DFT results

AgAu5In4Sb4 [P-1] by r2SCAN (remark: doubtful: a label or description may not fit the structure that was computed) -> mixing energy relative to Au$_{3}$In$_{2}$Sb$_{2}$ and Ag$_{3}$In$_{2}$Sb$_{2}$ in the C2/m structure -2.165 meV/atom
triclinic Ag$_{5}$AuIn$_{4}$Sb$_{4}$ [P$\bar{1}$, triclinic] by SevenNet-l3i5 (machine-learned potential) (remark: doubtful: a label or description may not fit the structure that was computed) -> mixing energy relative to Au$_{3}$In$_{2}$Sb$_{2}$ and Ag$_{3}$In$_{2}$Sb$_{2}$ in the C2/m structure -3.280 meV/atom